{"formula": "Cl2F6I3Sb", "sg": "P-1", "xc": "r²SCAN+rVV10", "remark": "doubtful: it includes the strain energy of another functional's geometry", "ΔE_mix vs. P-1 SbI3Cl8 and P-1 SbI3F8 [meV atom⁻¹]": 33.11}